At the HSE06 level, Os3FeNb4Sb4 in P-43m, cubic shows a computed band-gap energy of 1.0 eV.
According to r2SCAN, CdZrScB3 in P-3m1, trigonal has a computed band-gap energy of 0.0 eV.
According to r2SCAN, IrPd3Te4 in P-3m1, trigonal has a computed band-gap energy of 0.0 eV.
According to HSE06, SrPd3Ti4O12 in Im-3 has a computed band-gap energy of 2.1 eV.